| Compound | Case | Theory | Remark | Lowest principal static k-value | Intermediate principal static dielectric constant | Maximum static dielectric eigenvalue ε_max |
|---|---|---|---|---|---|---|
| perovskite CaTiO3 with 1 Ti vacancy and 2 O vacancies in 8 formula units | lowest arrangement found, stress-free, space group P1, pseudocubic axes a ≤ b ≤ c, single domain at 0 K and fixed strain | PBEsol | the same calculation in r2SCAN+rVV10 missed its lab check; the cell is polar, so this may be a frozen ferroelectric's response; r2SCAN+rVV10 overestimates undoped CaTiO3's permittivity | 69.5 | 82.5 | 91.0 |
| rutile cell of 8 TiO2 formula units with 2 Ti replaced with La and 1 O atom removed | stress-free P1 phase, most stable arrangement tested, ideal rutile frame with a ≤ b, single-domain state at fixed strain and 0 K | LDA | the same calculation in r2SCAN+rVV10 missed its lab check; the rutile cell is probably only metastable; the rutile cell is partly reconstructed; undoped rutile TiO2 comes out much too soft | 13.3 | 25.2 | 30.1 |
| 8-formula-unit SrTiO3 perovskite supercell with 1 Mg substituted for Ti and 2 La for Sr | lowest-energy configuration found, zero stress, space group P1, pseudocubic axes a ≤ b ≤ c, single-domain response at 0 K and constant strain | r2SCAN+rVV10 with PBEsol's Born charges and ε∞ | this method missed its lab check; functionals disagree on how polar it is; the cell is polar, so this may be a frozen ferroelectric's response; omits the quantum motion that keeps real SrTiO3 non-polar | 109 | 191 | 258 |
| rutile cell of 8 TiO2 formula units with 2 Ti replaced with Y and 1 O atom removed | coherent (101) epitaxy on SnO2, most stable of the configurations tested, P1, ideal rutile setting, single-domain state at 0 K, strain held fixed | LDA | the same calculation in r2SCAN+rVV10 missed its lab check; undoped rutile TiO2 comes out much too soft | 13.8 | 38.8 | 46.5 |
| rutile cell of 8 TiO2 formula units with 2 Ti replaced with Al and 1 O atom removed | single-domain epitaxial (110) film at 0 K, biaxial strain of 0%, fixed cell, most stable of the arrangements tested, Cm phase, ideal rutile frame with a ≤ b | LDA | the same calculation in r2SCAN+rVV10 missed its lab check; undoped rutile TiO2 comes out much too soft | 27.8 | 34.5 | 67.4 |
| rutile cell of 8 TiO2 formula units with 2 Ti replaced with In and 1 O atom removed | most stable configuration found, fully relaxed cell, orthorhombic Imm2, parent rutile axes with a ≤ b, monodomain, constant strain, T = 0 K | LDA | the same calculation in r2SCAN+rVV10 missed its lab check; undoped rutile TiO2 comes out much too soft | 16.2 | 31.7 | 52.4 |
| perovskite SrTiO3 with 1 Sc for Ti and 1 interstitial H in 8 formula units | lowest arrangement found, stress-free, space group P1, pseudocubic axes a ≤ b ≤ c, single domain at 0 K and fixed strain | PBEsol | the same calculation in r2SCAN+rVV10 missed its lab check; a very soft mode makes the permittivity uncertain along one axis; the cell is polar, so this may be a frozen ferroelectric's response; its symmetry isn't settled; omits the quantum motion that keeps real SrTiO3 non-polar | 58.6 | 142 | 550 |
| TiO2 (rutile) | (111)-oriented film with 50% of the coherent strain on IrO2, C2/m symmetry, axes of the ideal rutile cell, a ≤ b, monodomain at 0 K and fixed strain | PBEsol | the same calculation in r2SCAN+rVV10 missed its lab check; undoped rutile TiO2 comes out much too soft | 135 | 193 | 650 |
| perovskite-type SrTiO3 in which zirconium replaces 1 of the titanium atoms in 4 formula units | (111) film at +2% biaxial strain, space group P1, pseudocubic axes a ≤ b ≤ c, single domain at 0 K and fixed strain | r2SCAN+rVV10 with PBEsol's Born charges and ε∞ | this method missed its lab check; for one orientation of the dopants; the cell is polar, so this may be a frozen ferroelectric's response; omits the quantum motion that keeps real SrTiO3 non-polar | 42.9 | 68.5 | 81.9 |
| Ca-substituted rocksalt MgO (4 Ca_Mg per 16-f.u. cell) | single SQS cell clamped at its stress-free shape and volume, P1 space group, pseudocubic setting with a ≤ b ≤ c, one domain, T = 0 K | LDA | the same calculation in r2SCAN+rVV10 missed its lab check; r2SCAN+rVV10 misses the rise in permittivity seen in real (Be,Mg)O films | 12.6 | 13.7 | 15.0 |
| perovskite phase of CaTiO3 | (111) film at +2% biaxial strain, space group Pc, pseudocubic axes a ≤ b ≤ c, single domain at 0 K and fixed strain | PBEsol | the same calculation in r2SCAN+rVV10 missed its lab check; the cell is polar, so this may be a frozen ferroelectric's response; r2SCAN+rVV10 overestimates undoped CaTiO3's permittivity | 85.2 | 235 | 256 |
| perovskite-type SrTiO3 in which barium replaces 3 of the strontium atoms in 4 formula units | lowest arrangement found, (001) film at +1% biaxial strain, space group Pmm2, pseudocubic axes a ≤ b, single domain at 0 K and fixed strain | r2SCAN+rVV10 with PBEsol's Born charges and ε∞ | this method missed its lab check; for one orientation of the dopants; the cell is polar, so this may be a frozen ferroelectric's response; omits the quantum motion that keeps real SrTiO3 non-polar | 29.6 | 53.9 | 431 |